DFT results

formula & system & method & remark & segregation energy from a substitutional site in bulk CoSi (negative if bound) [eV] \\
\hline
P substituting for Si at the B20 CoSi(001)/O-terminated α-quartz SiO$_{2}$(0001) coincidence interface & substitutional solute on the Si sublattice at 3.1 Å from the interfacial plane, 1.54 nm² per solute, 8:7 supercell matching, rotation 0°, in-plane strain in SiO$_{2}$ of 2.9% and 1.8% & r²SCAN & not checked against measurements; an idealized interface, with no sites tried inside the SiO2; the partner has distorted; r2SCAN probably overstates its magnetism; the host has moments that may be an artifact; the interface was relaxed in a higher electronic state & -0.31 \\
silicon substituting for cobalt at the coincidence interface of B20-structure CoSi(001) with body-centered cubic tantalum (110) & substituting for Co 1.0 Å from the interface plane, one antisite atom per 1.15 nm², matched at 6:15 surface cells, rotated by 1°, Ta strained by 2.7% and -3.2% & r²SCAN & not checked against measurements; an idealized interface, with no sites tried inside the Ta; r2SCAN probably overstates its magnetism; the host has moments that may be an artifact; the interface was relaxed in a higher electronic state & -1.46 \\